Calculated properties

Formula  Symmetry  Case  Method  Result  experiment
zinc blende cadmium selenide(110) surface  -  thickness t = 11.0 Å  HSE06@PBE  ionization energy 6.2 eV  CdSe (phase not stated): ionisation energy = 6.62 eV (single crystal, (110) face, 1x1 surface)
SrMgSeTe(11-20) surface  R3m, no. 160  thickness t = 6.5 Å  DFT-PBE  mean distance to the nearest neighbour 2.748 Å; distance between the film's outermost nuclei 4.935 Å; shortest distance between two atoms 2.542 Å  -